According to r2SCAN, a pair made of a missing Zn atom and Al replacing Ga (VZn–AlGa) in monoclinic indium gallium zinc oxide (InGaZnO<sub>4</sub>) in P2/m, no. 10 (Ga and Zn ordered in rows, charge -2, C1 symmetry, atom: the defect's Al, with 5 O as neighbours) has an on-site force constant (stiffest axis, with all other atoms held) of 28.5 eV/Å², an on-site force constant (middle axis, with all other atoms held) of 23.5 eV/Å² and an on-site force constant (softest axis, with all other atoms held) of 12.1 eV/Å².
According to HSE06, Cr replacing In (CrIn) in indium(III) phosphide (InP) (using elemental reference phases for the atomic chemical potentials) (remark: a hybrid suits this metal reservoir poorly; not checked against measurements) has a formation energy with Fermi level in mid gap of 1.12 eV, a most stable charge with Fermi level in mid gap of 0.00 e, a formation energy with Fermi level at valence band top (charge +1) of 0.90 eV, a formation energy with Fermi level at valence band top (charge 0) of 1.12 eV and a formation energy with Fermi level at valence band top (charge -1) of 1.92 eV.
At the HSE06 level, substitutional N on an O site with added F near the amorphous Al<sub>2</sub>O<sub>3</sub>/amorphous InGaZnO<sub>4</sub> interface (0.2 angstroms inside the InGaZnO<sub>4</sub> (amorphous) from interface 1) (remark: one site in one model; a metastable level; the glass itself may hold the carrier; this method missed its lab check) shows a transition level above valence band of amorphous InGaZnO4 (0/-1) of 2.61 eV and a transition level above valence band of amorphous InGaZnO4 (-1/-2) of 2.41 eV.
According to B3LYP-D4/C-PCM, the second transition state in the aqueous cleavage of the Si-O bond of Si(CH=CH2)(OH)2-OSiH3 (a cluster model of a low-k film or a silane's monolayer) by H3PO4 (3 further explicit waters, etchant at 1 mol/L, associative path; at this point: H transfer) has a Si-O distance (bond to the leaving group) of 1.842 Å and a magnitude of the imaginary frequency of 408 cm-1.